According to r2SCAN+rVV10, a surface F atom (bonded to Ga, and to Hf of the adsorbate; level with the adsorbate-free surface's top heavy atom) beside reacted HfCl4 (turned into Cl4FHf (with F from the slab, on F and Ga)) on GaN(10-10), with one F on each top Ga and one H on each top N (coverage 1.01 per nm²) (remark: other products may be lower) has a F-Ga bond distance of 1.82 Å and a F(surface)-Hf(adsorbate) bond distance of 2.22 Å.